First-principles data

Within r2SCAN, an O7P2V(001) slab [P-1, no. 2] is found to have a surface energy γ of 0.74 J/m².
Within PBEsol, B2 HfIr [Pm-3m] is found to have a crystallographic density D_x of 17.97 g/cm³, an energy relative to the most stable decomposition products of 91 meV/atom and a DOS at E_F of 0.87 per eV per atom.
Within r²SCAN+rVV10, La4Pb8S22V5 [P-1, no. 2] is found to have a maximum atomic magnetic moment μ_max of 1.55 μB, a magnetisation μ_0M of 0.00 T and a ferromagnetic stabilization energy relative to the lowest competing magnetic order of -4 meV per magnetic atom.
Within r²SCAN+rVV10, GaC2H6TeI [P1, no. 1] is found to have a magnetic moment per atom of 0.00 Bohr magnetons per atom.
K2VSbSe2S3 [Pm] was studied in an optimally tuned hybrid (PBE-based, with a spin-orbit correction), where its calculated E_g^dir − E_g (optimally tuned hybrid) equals 0.00 eV.
Within r2SCAN, an Ir3Ni2Th(20-21) slab [P6/mmm, no. 191] (NM calculation) is found to have a surface energy γ of 2.33 J/m².
As2KTa [P-4m2, no. 115] was studied in r²SCAN+rVV10, where its magnetic moment per atom equals 0.00 Bohr magnetons per atom.
a CsMoO7Tc(010) slab [Pmn2_1, no. 31] was studied in r²SCAN+U+rVV10, where its surface energy γ equals 0.19 J/m².
Within r²SCAN+rVV10, AuGa16Ni7S32 [C2/m, no. 12] is found to have a crystallographic density D_x of 4.16 g/cm³, an energy relative to the most stable decomposition products of 25 meV/atom and a cohesive energy of 4.01 eV/atom.
Within derived from HSE06, and from the study of self-trapping (r²SCAN+rVV10, with the carrier's self-interaction removed), with any spin-orbit correction, Sm(SeO4)(OH) [P-1] (remark: 4f levels left out) is found to have a calculated band gap (including any spin-orbit correction) minus the self-trapped hole level depth of 2.99 eV.
an AlCrO3(0001) slab [R32, no. 155] was studied in r2SCAN, where its surface energy γ equals 1.78 J/m².
Within optB86b-vdW, FI2KSr [P4/nmm, no. 129] is found to have a calculated lowest direct bandgap of 3.87 eV.
Ba3Ge3O12Y2 [Ia-3d, no. 230] was studied in r2SCAN, where its magnetic moment per atom equals 0.00 Bohr magnetons per atom.
The (010) surface of LiZn3InS5 [P1] was studied in r2SCAN (remark: may be polar), where its surface energy γ equals 0.66 J/m².
Ga5KRh4 [P4/nmm, no. 129] was studied in r²SCAN+rVV10, where its magnetic moment per atom equals 0.00 Bohr magnetons per atom.
Within r2SCAN, CuNaS4SiZn [I-4, no. 82] is found to have a heat of formation of -0.83 eV/atom.
BeMg2Se4Zn [I-4, no. 82] was studied in r2SCAN, where its bulk modulus B equals 60 GPa.
Within r²SCAN+rVV10, Ge2Se3S [C2] is found to have a magnetic moment per atom of 0.00 Bohr magnetons per atom.
Within r²SCAN+rVV10, Cd28Li3Se32V [R3m, no. 160] is found to have a heat of formation of -0.74 eV/atom.
a Ni4Sb2Zr(110) slab [P4_2/mnm, no. 136] (NM calculation) was studied in LDA, where its surface energy γ equals 1.39 J/m².
TaNb2C2HS [P-3m1, no. 164] was studied in r2SCAN, where its heat of formation equals -0.72 eV/atom.
Within r²SCAN+rVV10, Mo2O15W3 [Cc, no. 9] is found to have a crystallographic density D_x of 6.35 g/cm³, an energy relative to the most stable decomposition products of 13 meV/atom and a cohesive energy of 6.22 eV/atom.
Within r²SCAN+rVV10, As3Be2PSi2 [C2, no. 5] is found to have a cell volume per atom of 18.2 Å³ per atom.
barium platinate [P6_3/mmc, no. 194] was studied in r2SCAN, where its heat of formation equals -1.61 eV/atom.